optB86b-vdW gives Fe7CoB4 (space group Amm2) (at 2.5 GPa) a magnetization M of 1.10 Bohr magnetons per atom.
revPBE gives Co₂PtNi₅ (space group P4/mmm, no. 123) a magnetization M of 0.91 Bohr magnetons per atom.
DFT-PBEsol gives L12 Fe₃Ni (at the lattice parameters of Fe₃Pt) (remark: doubtful: the cells may be in different spin or electronic states, so their differences needn't come from the stated change) a magnetization M of 1.92 Bohr magnetons per atom.
SCAN predicts that MnFePtNi (space group Pmmm) (remark: not the ground state) has a magnetization M of 1.89 Bohr magnetons per atom.
PBEsol+U gives Ca2TiMnO6 (space group Fm-3m) (remark: not the ground state) a magnetization M of 0.30 Bohr magnetons per atom.
DFT-PBEsol predicts that Fe₄Co₃Pd (space group Im3̄m, no. 229) has a magnetization M of 2.14 Bohr magnetons per atom.
DFT-PBE predicts that PrOCl (space group P4/nmm) has a magnetization M of 0.67 Bohr magnetons per atom.
optB88-vdW predicts that CrSeTe (space group P3m1, no. 156) (sheared by +0.75% between the [0001] and [112̄0] axes) has a magnetization M of 0.80 Bohr magnetons per atom.
DFT-PBEsol predicts that VZn₂Ge (space group P4/mmm, no. 123) has a magnetization M of 0.15 Bohr magnetons per atom.
DFT-PBE gives Y4CrCo2Ga16 (space group P4/mmm) a magnetization M of 0.06 Bohr magnetons per atom.
DFT-PBEsol gives Rb3CoF6 (space group I4/mmm) a magnetization M of 0.40 Bohr magnetons per atom.
DFT-PBE predicts that Lu4Co3Ga16 (space group P4/mmm) has a magnetization M of 0.00 Bohr magnetons per atom.
HSEsol gives Hf₂VN₃ (space group Immm, no. 71) (FM state) a magnetization M of 0.36 Bohr magnetons per atom.
DFT-PBE predicts that rhodochrosite (manganese carbonate) (space group R3̄c, no. 167) ((101̄0) plane strained biaxially by -1.5%, remaining dimensions unchanged) has a magnetization M of 0.00 Bohr magnetons per atom.
r2SCAN+rVV10 predicts that LaMnPS (space group P4/nmm, no. 129) (at 4 GPa) has a magnetization M of 0.47 Bohr magnetons per atom.
DFT-r2SCAN gives Ce2NiZrO6 (space group Fm-3m) a magnetization M of 0.40 Bohr magnetons per atom.
DFT-PBE gives ilmenite TiFeO₃ (space group R3̄, no. 148) (+1% isotropic strain within the (0001) plane) a magnetization M of 0.80 Bohr magnetons per atom.
DFT-HSE06 gives vanadium(III) oxychloride (space group Pmmn, no. 59) a magnetization M of 0.67 Bohr magnetons per atom.
PBE+U gives Li2MnV3O10 (space group Pm) a magnetization M of 0.25 Bohr magnetons per atom.
DFT-PBEsol predicts that CuCrTiS₄ (space group Ima2, no. 46) has a magnetization M of 0.42 Bohr magnetons per atom.
LAK gives KFe₂S₆ (space group Fd3̄m, no. 227) (at 8 GPa) (remark: not the ground state) a magnetization M of 0.53 Bohr magnetons per atom.
DFT (LDA) gives a 2D sheet of TiVSe₂Te₂ a magnetization M of 0.15 Bohr magnetons per atom.
rSCAN gives MnFe₃ (space group P4/mmm, no. 123) a magnetization M of 1.91 Bohr magnetons per atom.
DFT-r2SCAN predicts that MgCoGeO4 (space group Imma) (+1% biaxial strain in the (010) plane) has a magnetization M of 0.00 Bohr magnetons per atom.
DFT-PBEsol predicts that CrSSe (space group P3m1) (-4.5% biaxial strain in the (0001) plane) has a magnetization M of 0.70 Bohr magnetons per atom.
DFT-PBE predicts that MnO (space group R-3m) (-1.5% biaxial strain in the (0001) plane) has a magnetization M of 0.00 Bohr magnetons per atom.
LAK predicts that ordered FeSe₀.₂₅Te₀.₇₅ (space group P4mm, no. 99) has a magnetization M of 1.30 Bohr magnetons per atom.
DFT-r2SCAN predicts that CsLiCrO₃ (space group Cmcm, no. 63) has a magnetization M of 0.00 Bohr magnetons per atom.
DFT-r2SCAN predicts that BaMnGe (space group P4/nmm, no. 129) has a magnetization M of 0.00 Bohr magnetons per atom.
PBE+U gives GdFe4B (space group P6/mmm) a magnetization M of 0.09 Bohr magnetons per atom.
DFT (LDA) gives IrCo₄Ni₂ (space group Cm, no. 8) (sheared by +5.4% between the [100] and [010] axes) a magnetization M of 0.95 Bohr magnetons per atom.
DFT-PBEsol predicts that La2CoO4 (space group I4/mmm) (+2% biaxial strain in the (001) plane) has a magnetization M of 0.24 Bohr magnetons per atom.